When YNi3P3 (space group I4/mmm) is calculated with r2SCAN, the density is 5.86 g/cm³, the energy above competing phases is 47 meV/atom, the cohesive energy is 4.90 eV/atom and the states at Fermi level is 0.49 per eV per atom.

When Na9TlCl10 (space group Cmmm) is calculated with r²SCAN+rVV10, the density is 2.74 g/cm³, the energy above competing phases is 40 meV/atom and the cohesive energy is 3.30 eV/atom.

We ran r²SCAN+rVV10 on Pb3Zr2TiO12 (space group P2/c) and found that its density is 7.69 g/cm³, its energy above competing phases is 29 meV/atom and its cohesive energy is 5.67 eV/atom.

When Sn3Se4S (space group C2/m) is calculated with r²SCAN+rVV10, the density is 4.62 g/cm³, the energy above competing phases is 72 meV/atom, the cohesive energy is 3.40 eV/atom and the states at Fermi level is 0.25 per eV per atom.

When BiZn3O3F5 (space group P2/m) is calculated with r²SCAN+rVV10, the density is 6.38 g/cm³ and the cohesive energy is 3.73 eV/atom.

We ran r2SCAN on Y2Ge2SCl (space group P4/nmm) and found that its density is 5.15 g/cm³, its energy above competing phases is 74 meV/atom, its cohesive energy is 4.92 eV/atom and its states at Fermi level is 0.13 per eV per atom.

We ran r2SCAN on MnCo3Si6 (space group Immm) and found that its density is 5.73 g/cm³, its energy above competing phases is 43 meV/atom, its cohesive energy is 4.91 eV/atom and its states at Fermi level is 0.36 per eV per atom.

When hexagonal delafossite YCuO2 is calculated with r2SCAN, the density is 5.00 g/cm³, the energy above competing phases is 20 meV/atom and the cohesive energy is 6.01 eV/atom.

When Sb2O3(SO4)2 (space group R32) is calculated with r²SCAN+rVV10, the density is 4.39 g/cm³, the energy above competing phases is -51 meV/atom and the cohesive energy is 4.25 eV/atom.

When Dy2Ru2GaSi3 (space group Pm) is calculated with r2SCAN, the density is 7.87 g/cm³ and the states at Fermi level is 0.319 per eV per atom.

When BaBeTe2 (space group I-42d) is calculated with r²SCAN+rVV10, the density is 5.41 g/cm³, the energy above competing phases is 128 meV/atom and the cohesive energy is 3.94 eV/atom.

When Sc4Os7Ge6 (space group Im-3m) is calculated with r2SCAN, the density is 12.03 g/cm³, the energy above competing phases is 29 meV/atom, the cohesive energy is 6.14 eV/atom and the states at Fermi level is 0.87 per eV per atom.